Calculated properties

clean (110) surface of tungsten, full inhibitor layer of (3-aminopropyl)triethoxysilane (bound by APTES → SiC7H18NO2* + C2H5O*), 1.3 molecules per nm² in a 1.48 nm² surface cell | rev-vdW-DF2//r2SCAN+rVV10 (remark: r2SCAN+rVV10 missed its lab check on layers' densities and losses) | total reaction energy of the layer divided by its number of molecules -3.15 eV | reaction energy for refilling the vacancy left by the most weakly bound molecule -2.59 eV
clean (111) surface of copper, full inhibitor layer of acetone (bound by acetone → C3H5O* + ½ H2), 4.7 molecules per nm² in a 1.48 nm² surface cell | RPBE//r2SCAN+rVV10 (remark: r2SCAN+rVV10 missed its lab check on layers' densities and losses; the full layer is unfavourable at 200 °C and 100 Pa) | total reaction energy of the layer divided by its number of molecules 1.31 eV | reaction energy for refilling the vacancy left by the most weakly bound molecule 1.56 eV